[r2SCAN+rVV10//rev-vdW-DF2] CH₃C(CH₃)O* + O* → CH₃C(CH₂)O* + OH* step on the (0001) surface of Ru (remark: not checked against measurements): ΔE of reaction with adsorbates at infinite separation = 0.06 eV
[r2SCAN+rVV10//rev-vdW-DF2] reaction Al(CH3CH(CH2)CH3)2(N(CH3)2)* → Al(CH3CH(CH2)CH3)(N(CH3)2)* + CH3CH(CH2)CH3* on Al-terminated Al3Ta(110) (remark: this method puts whole depositions too far uphill): ΔE of reaction with adsorbates at infinite separation = 0.01 eV
[RPBE//rev-vdW-DF2] the reaction N2H4* → NH2NH* + H* on Mo(110) precovered with 1.1 PhEt per nm², 1.75 nm² cell, PhEt: ethylbenzene (remark: not checked against measurements): ΔE of reaction with adsorbates at infinite separation = -1.17 eV
[rev-vdW-DF2//r2SCAN+rVV10] InP(100)-(2×2), ending in P dimers with one H each, etch step *In + *PH2 + HF(g) → *In-F + PH3(g) (HF turning PH2 into PH3; once the site has reacted with 1 HF), 1.39 nm^2 surface supercell (remark: not checked against measurements; the product is barely a minimum): energy of reaction from the isolated reactants to the adsorbed products, without desorption = -0.02 eV
[rev-vdW-DF2] reaction Ru(acac)2(CO)2* → Ru(CH3C(O)CC(CH3)O)(acac)(CO)2* + H* on Al-terminated RuAl(100), acac: acetylacetonate (remark: this method puts whole depositions too far uphill; a bond is so stretched that an adsorbate may be little more than its pieces): ΔE of reaction with adsorbates at infinite separation = -0.75 eV
[RPBE//rev-vdW-DF2] WH₂* + H* → WH* + H₂* step on the (110) surface of W (remark: this method puts whole depositions too far uphill): ΔE of reaction with adsorbates at infinite separation = 1.26 eV
[rev-vdW-DF2] the reaction SiH2Br* → SiH2* + Br* on Si-terminated TiSi(210) (axes b < c < a) (remark: not checked against measurements): ΔE of reaction with adsorbates at infinite separation = -0.11 eV
[rev-vdW-DF2] reaction MoF* → Mo* + F* on Mo/N-terminated β-Mo2N(001) (remark: this method puts whole depositions too far uphill): ΔE of reaction with adsorbates at infinite separation = 0.73 eV
[rev-vdW-DF2 on r2SCAN+rVV10 geometries] hydrogenated a-SiC containing 42 atom % H (Si₄₀C₄₄H₆₀ supercell), reaction Si-H + H2 → Si-H + H2 of one molecule with one Si-H bond, one representative 1.5 Å bond, attacked Si coordinated by 1 H and 3 C, leaving H by 1 Si (remark: the same calculation in r2SCAN+rVV10 missed its lab check on reaction energies; the glass is a bond-switching model; an exchange, so it measures only a rearrangement of the glass): reaction energy ΔE (from the isolated molecule and bare glass, byproduct released as gas, negative if favorable) = 0.00 eV
[rev-vdW-DF2//r2SCAN+rVV10] amorphous WO3 with 4.1 OH per nm² (a model of tungsten's native oxide), reaction pyridine → C5H4N* + H* (by C-H scission), 1.46 nm² cell (remark: not checked against measurements; one patch of a glass that a learned potential made): energy of the adsorbed products relative to the separated reactants = 0.47 eV
[ωB97M-V//r2SCAN+rVV10] a-Si₃N₄ with 4.3 NH₂/nm² and 4.3 NH/nm², reaction NH2* + MeSO3H → O3SMe* + NH3 (MeSO3H = methanesulfonic acid), simulation cell cross-section 1.16 nm² (remark: not checked against measurements; its edge-sharing tetrahedra may be unusually reactive; one patch of a glass that a learned potential made; the slab has a lower form): energy of the adsorbed products relative to the separated reactants = -1.41 eV, reaction energy from the separated reactants to the separated products = -1.06 eV, byproduct desorption energy, E_des = 0.35 eV
[r2SCAN+rVV10//rev-vdW-DF2] the reaction Rh(cyclo[CCHCHCHCH])* → Rh* + cyclo[CCHCHCHCH]* on Al/Rh-terminated RhAl(110) (remark: this method puts whole depositions too far uphill): ΔE of reaction with adsorbates at infinite separation = 0.71 eV
[rev-vdW-DF2//r2SCAN+rVV10] amorphous SiO₂ with 4.1 OH groups per square nanometer, reaction O-SiH(NMe2)2* → O-SiH(NMeCH2)* + HNMe2 (hydrogen transfer between ligands; following O-H* + SiH(NMe2)3 → O-SiH(NMe2)2* + HNMe2; the grafted Si is bonded to one O of the surface), periodic surface cell, 1.45 nm² (remark: not checked against measurements; one patch of a glass that a learned potential made; other bonds change too): overall reaction energy, products separated = 2.77 eV, E_rxn, adsorbed final state, no desorption = 1.40 eV, E_des (product) = 1.37 eV
[rev-vdW-DF2] SiH₂Br₂_ads → SiHBr₂_ads + H_ads on silicon-terminated TiSi₂(111) with the C54 structure (remark: not checked against measurements): ΔE of reaction with adsorbates at infinite separation = -0.56 eV
[r2SCAN+rVV10//rev-vdW-DF2] the reaction MoO2Br2* + SiCl3* → MoO2Br* + SiBrCl3* on Si-terminated hexagonal MoSi2(10-11) (remark: this method puts whole depositions too far uphill): ΔE of reaction with adsorbates at infinite separation = 0.45 eV
[rev-vdW-DF2//r2SCAN+rVV10] clean bismuth-terminated germanium (001) surface, 2×1, reaction 2 Bi (top layer) → Bi2(g) + a dimer vacancy (desorption of a group V dimer) at the two atoms of one dimer (bare Bi and bare Bi), periodic surface cell, 2.56 nm² (remark: not checked against measurements; for the first to leave a perfect terrace; its electronic state is in doubt): overall reaction energy, products separated = 3.47 eV